r²SCAN run on Ni4Ca3Si4(211) [I-43m], terminated by Ca (out of CaNiSi) over Si finished: work function = 2.9 eV